DFT results

r2SCAN+rVV10 predicts that strontium and tungsten co-doped tetragonal-phase ZrO₂ (P42/nmc), at 3.12% and 3.12% of cation sites, respectively (σ = 0, single SQS configuration, Zr₃₀SrWO₆₄) (remark: not checked against measurements) has a calculated band gap (counting any defect levels) of 3.32 eV.